* CePa3 in Pm-3m, (111) surface: PBE surface energy σ 1.4 J m⁻²
* Ba-Sr-Pt compound BaSrPt in F-43m, (3 3 1) face: PBE surface energy σ 0.4 J m⁻²
* actinium iridium boride (Ac2Ir5B4) in Fmmm, (0 1 1) face: PBE surface energy σ 1.5 J m⁻²
* KTh3As4 in R-3m, (0001) surface, another cut: r²SCAN surface energy σ 0.7 J m⁻²
* Y-Ru compound Y2Ru in I4/mcm, (1 0 0) face: PBE surface energy σ 0.9 J m⁻²
* SiN2H2 in Pca21, (0 1 0) face: r2SCAN+rVV10 surface energy σ 0.2 J m⁻²
* thallium zirconium nitride (TlZr3N2) in P63/mmc, (0001) face: r2SCAN+rVV10 surface energy σ 2.0 J m⁻²
* lanthanum dihydride in P-3m1, (0001) face: r2SCAN+rVV10 surface energy σ 0.3 J m⁻²
* calcium magnesium germanide (Ca3Mg4Ge4) in Immm, (1 1 0) face: r²SCAN surface energy σ 0.8 J m⁻²
* YIr3B2 in C2/m, (20-1) surface: r²SCAN surface energy σ 1.8 J m⁻²
* Pa-Hf-Tc compound PaHfTc2 in Fm-3m, (1 1 0) face: r2SCAN+rVV10 surface energy σ 2.1 J m⁻²
* thorium monoxide in Fm-3m, (1 0 0) face: PBE surface energy σ 1.1 J m⁻²
* calcium palladium hydride (CaPdH) in Cmcm, (1 1 1) face: r²SCAN surface energy σ 0.7 J m⁻²
* A-type Pr2O3 in P-3m1, (0001) surface: r²SCAN surface energy σ 0.9 J m⁻²
* LaIrSn in P-62m, (11-21) surface: PBE surface energy σ 0.9 J m⁻²
* Cs-Ti-Bi compound CsTi3Bi5 in P6/mmm, (0001) face, alternative slab cut: r2SCAN+rVV10 surface energy σ 0.3 J m⁻²
* orthorhombic chromium monoboride, (1 1 1) face: r²SCAN surface energy σ 2.7 J m⁻²
* thallium scandium telluride (TlScTe2) in R-3m, (10-14) face: r2SCAN+rVV10 surface energy σ 0.4 J m⁻²
* BaSrAuGa in F-43m, (331) surface: r2SCAN+rVV10 surface energy σ 0.6 J m⁻²
* Cs2SnO2 in P21/c, (010) surface: r2SCAN+rVV10 surface energy σ 0.2 J m⁻²
* marcasite iron ditelluride, (1 0 1) face, ISPIN = 1: r2SCAN+rVV10 surface energy σ 0.9 J m⁻²
* KScCl2F2 in P4/mmm, (001) surface, another cut: r²SCAN (remark: may be polar) surface energy σ 1.4 J m⁻²
* LiRh6As4 in P-6m2, (11-21) surface: r²SCAN surface energy σ 1.4 J m⁻²
* YPS4 in C2/m, (11-1) surface: r2SCAN+rVV10 surface energy σ 0.3 J m⁻²
* L12 SnPt3, (1 1 0) face: r²SCAN surface energy σ 1.6 J m⁻²
* lanthanum zinc titanate in R-3, (11-20) face: r²SCAN surface energy σ 1.1 J m⁻²
* actinium aluminum silicide (AcAlSi) in P-6m2, (11-22) face: r²SCAN surface energy σ 1.0 J m⁻²
* LaIr2 in Fd-3m, (311) surface: PBE surface energy σ 1.6 J m⁻²
* LaZrOs4 in P-3m1, (0001) surface: PBE surface energy σ 1.4 J m⁻²
* dicalcium silicide in P63/mmc, (0001) face: r²SCAN surface energy σ 0.7 J m⁻²
* ordered GaHf0.5Zr0.5Se in P4mm, (0 0 1) face: r2SCAN+rVV10 surface energy σ 0.6 J m⁻²
* strontium rhodium germanide (SrRh2Ge2) in I4/mmm, (1 0 5) face: r²SCAN surface energy σ 1.2 J m⁻²